Computed values

At the PBE level, orthorhombic NiCoFe2 (space group Pmmm) (+1% biaxial strain in the (100) plane) shows a magnetic moment per atom of 1.8 μB per atom. According to LAK, L21 Fe2MnSi has a magnetic moment per atom of 1.5 μB per atom. Measurements on it find a saturation moment per atom of 0.44 μB (L21, spontaneous magnetisation at 4.2 or 5 K). At the vdW-DF-C09 level, rhombohedral Co2RbKO3 (space group R-3m) (on the lattice of KRbSn2O3) shows a magnetic moment per atom of 0.4 μB per atom. At the PBEsol level, a sheet of InCr2FeO4I4 (remark: not the ground state) shows a magnetic moment per atom of 0.9 μB per atom. At the vdW-DF-C09 level, Mo2Fe (space group Fmmm) (+3% uniaxial strain along [001]) shows a magnetic moment per atom of 0.7 μB per atom. At the PBE+U level, monoclinic V4Li2O9 (space group C2/c) shows a magnetic moment per atom of 0.3 μB per atom. According to LDA, Mn2SeTe (space group P3m1) (remark: not the ground state) has a magnetic moment per atom of 2.5 μB per atom. At the r²SCAN level, tetragonal Co7SrO9 (space group P4/mmm) shows a magnetic moment per atom of 1.0 μB per atom. At the PW91 level, a freestanding sheet of FeCa2O3Cl shows a magnetic moment per atom of 0.6 μB per atom. At the r²SCAN level, tetragonal FeMnCr4B4 (space group P4/m) shows a magnetic moment per atom of 0.5 μB per atom. At the LDA level, hexagonal chromium phosphide (space group P6_3/mmc) (on the lattice of CrAs) shows a magnetic moment per atom of 1.1 μB per atom. At the optB88-vdW level, tetragonal VMgSrO4 (space group I4mm) (at 5 GPa) shows a magnetic moment per atom of 0.1 μB per atom. According to r²SCAN, rhombohedral Ni3Cr (space group R-3m) has a magnetic moment per atom of 0.4 μB per atom. At the RPBE level, ScNi5 (space group P6/mmm) shows a magnetic moment per atom of 0.3 μB per atom. At the r²SCAN level, spinel TiCrCuS4 (space group Imma) (+1% biaxial strain in the (100) plane) shows a magnetic moment per atom of 0.4 μB per atom. At the PBE level, orthorhombic Ni3Pt (space group Pmmm) (+1.6% uniaxial strain along [010]) shows a magnetic moment per atom of 0.6 μB per atom. Measurements on unstrained Ni0.75Pt0.25 (alloy) find a saturation moment per atom of 0.44 μB. According to r²SCAN, Fe2As (space group P4/nmm) has a magnetic moment per atom of 1.6 μB per atom. According to r²SCAN, CaMn4O9 (space group P4/n) has a magnetic moment per atom of 0.9 μB per atom. At the AM05 level, C15 Mn2Zr (spins ferromagnetic) shows a magnetic moment per atom of 0.5 μB per atom. According to PBEsol, tetragonal AlCuRuCo (space group I-4m2) (on the lattice of CoNiCuAl) has a magnetic moment per atom of 0.3 μB per atom. At the PBEsol level, orthorhombic Ru3Sr2BaO9 (space group Cmmm) shows a magnetic moment per atom of 0.3 μB per atom. According to r²SCAN, monoclinic VAuO4 (space group C2/c) has a magnetic moment per atom of 0.0 μB per atom. At the PBE+U level, triclinic V6Li5O12 (space group P-1) shows a magnetic moment per atom of 0.5 μB per atom. According to PBE, cubic Ni3Ge3Si4 (space group Im-3m) has a magnetic moment per atom of 0.0 μB per atom.